Computed values

Al diffusion along the Σ7 (21-30)[0001] symmetric tilt grain boundary in hcp Ru was studied in r2SCAN (remark: this method missed its lab check; may depend on the cell's width), where its activation energy in the easiest direction minus the bulk value equals -2.27 eV and its activation enthalpy of s·δ·D$_{gb}$ relative to volume diffusion, lowest-energy direction equals -3.02 eV.